DFT results

| crystal | space group | system | method | result | lab value |
|---|---|---|---|---|---|
| As4Hf3 | I-43d | - | GGA-PBEsol | formation energy from the elements -0.85 eV per atom | - |
| K2NiF4-type C2S | - | +3% biaxial strain in the (100) plane | GGA-PBEsol | calculated direct gap Eg,dir 4.938 eV | - |
| As2CaK2Mg | P-4m2 | - | r2SCAN+rVV10 | formation energy from the elements -0.92 eV per atom | - |
| ZnTe (zinc telluride) | P6_422 | -2.4% uniaxial strain along [1-100] | PBEsol on HSE06 bands + spin-orbit coupling | electron mobility averaged over all directions at 300 K 570.0 cm² V⁻¹ s⁻¹; electron mobility parallel to the applied stress at 300 K 472.2 cm² V⁻¹ s⁻¹; mean electron mobility transverse to the applied stress at 300 K 619.0 cm² V⁻¹ s⁻¹; directionally averaged hole mobility at 300 K 140.1 cm² V⁻¹ s⁻¹; μh along the stress axis at 300 K 49.59 cm² V⁻¹ s⁻¹; average hole mobility perpendicular to the stress at 300 K 185.3 cm² V⁻¹ s⁻¹ | ZnTe (F-43m): hole mobility = 0.01 m²/(V s) (300 K, p-type); ZnTe (phase not stated): electron mobility = 340 cm²/(V s) (single crystal, n-type, strongly illuminated) |
| F4MgRbTl | I4mm | +1.2% biaxial strain in the (001) plane | r²SCAN | strain energy Es 1.444 meV atom⁻¹; average in-plane stress (tensile positive) 1.159 GPa | - |
| CaIn2PbBr6 | R3 | -3% uniaxial strain along [0001] | rev-vdW-DF2 | calculated band gap 2.87 eV | - |
| Cu2Nb | I4/mmm | - | PET-OMat-S (machine-learned potential) | softest optical mode frequency at q = 0 (negative if unstable) 146.5 1/cm | - |
| NiPTe | P3m1 | - | PBEsol+DMFT | largest screened d-shell local moment in the paramagnetic phase 0.024 μB; largest instantaneous d-electron local moment 1.008 μB; quasiparticle mass enhancement 1.070 | - |
| Bi2CaMg3N6 | P1 | - | vdW-DF3-opt1 | atomic volume 15.3 Å^3/atom | - |
| Cu2Ga2LaSc | P-3m1 | at 3 GPa | HSE06 | calculated band gap 0.00 eV | - |
| Al2C3N6 | R-3c | - | r²SCAN | calculated direct gap Eg,dir 3.439 eV | - |
| CsZnSbCl6 | P312 | - | DD-RSH-CAM | calculated band gap 5.67 eV | - |